DFT results

| Compound | Symmetry | Method | Result |
|---|---|---|---|
| Dy1 Ho1 Rb2 Te4 | P2/m, no. 10 | r2SCAN+rVV10 | ΔEf -1.65 eV/atom |
| EuMn2O5 | Pbam | r2SCAN+U | imaginary part of the dielectric constant due to interband transitions at 0.5 eV 2.4; imaginary part of the dielectric constant due to interband transitions at 0.75 eV 2.2; imaginary part of the dielectric constant due to interband transitions at 1 eV 1.7; imaginary part of the dielectric constant due to interband transitions at 1.25 eV 1.1; imaginary part of the dielectric constant due to interband transitions at 1.5 eV 0.89; imaginary part of the dielectric constant due to interband transitions at 2 eV 1.9 |